Simulation summary

1. Ba4Co2S4I5 in I4/m: r²SCAN mean Co spin magnetic moment including the spin polarization it induces 2.21 μ_B
2. rhombohedral Mg2NbMoO6 in R3: r2SCAN+U mean Bader atomic volume of magnesium 4.7 Å3, mean Bader atomic volume of niobium 9.0 Å3, mean Bader atomic volume of molybdenum 12.4 Å3, mean Bader atomic volume of oxygen 13.4 Å3
3. trigonal YZnAlGe2 in P3m1: r²SCAN unscreened intraband plasma energy 2.53 eV, lowest bare plasma energy over all polarisations 2.05 eV, lowest plasmon energy 0.59 eV, width Δ(ħω) of the transparency band above the plasmon 0.13 eV, opaque-surface solar absorptance α_sol 52 %, T_vis of a 10 nm film 27 %
4. MoNi5Rh6 in Cmmm: r²SCAN heat of formation 0.0 eV atom⁻¹